r²SCAN+rVV10 predicts that Pm-3m BaSnO3 (100) covered by Fm-3m YP (100) has a shortest distance across of 2.49 Å and an interface dipole of 0.265 eV.